Ti2PdC (R3m) | r2SCAN | interband ε_2 averaged over 800–2500 nm: 35
Hf2Pd4ScSi4 (Immm) | r2SCAN | interband ε_2 averaged over 800–2500 nm: 23
Pd2Pt3Ti3 (Immm) | r2SCAN | interband ε_2 averaged over 800–2500 nm: 26
Ga4LaMg2 (Immm) | r2SCAN | interband ε_2 averaged over 800–2500 nm: 25
CeRh (Cmcm) | r2SCAN | interband ε_2 averaged over 800–2500 nm: 35
Ni2PtSc4Zn (R-3m) | r2SCAN | interband ε_2 averaged over 800–2500 nm: 35
Cr2GaO6 (P4_2/mnm) | r²SCAN+U | interband ε_2 averaged over 800–2500 nm: 14
Ba2NNi2Sn2 (C2/m) | r2SCAN | interband ε_2 averaged over 800–2500 nm: 25
IrRhZr (P6_3/mmc) | r2SCAN | interband ε_2 averaged over 800–2500 nm: 24
ScAu4ZnAl2 (R-3m) | r2SCAN | interband ε_2 averaged over 800–2500 nm: 47
D023-Ga3Zr (I4/mmm) | r2SCAN | interband ε_2 averaged over 800–2500 nm: 24
Ba2Bi4In2Y (C2/m) | r²SCAN+rVV10 | interband ε_2 averaged over 800–2500 nm: 14
AuBa3Pt8 (R3m) | r2SCAN | interband ε_2 averaged over 800–2500 nm: 23
CoLa2 (Pnma) | r2SCAN | interband ε_2 averaged over 800–2500 nm: 30
Au3CaGe (I4mm) | r2SCAN | interband ε_2 averaged over 800–2500 nm: 21
V5Si3 (I4/mcm) | r2SCAN | interband ε_2 averaged over 800–2500 nm: 46
ordered NbGa1.5Al1.5 (P-4m2) | r2SCAN | interband ε_2 averaged over 800–2500 nm: 12
GeSiTi (C2/c) | r2SCAN | interband ε_2 averaged over 800–2500 nm: 26
Pd9Ag2Sb (P4/mmm) | r2SCAN | interband ε_2 averaged over 800–2500 nm: 62
Ti2MoIn (P4/mmm) | r2SCAN | interband ε_2 averaged over 800–2500 nm: 26
Sc4AsSe3 (I4/mmm) | r2SCAN | interband ε_2 averaged over 800–2500 nm: 9.6
Nb3Ru2V (Cmmm) | r2SCAN | interband ε_2 averaged over 800–2500 nm: 55
NiSe6Ta2 (C2/m) | r²SCAN+rVV10 | interband ε_2 averaged over 800–2500 nm: 5.7
GaPt2Sc (P6_3/mmc) | r2SCAN | interband ε_2 averaged over 800–2500 nm: 33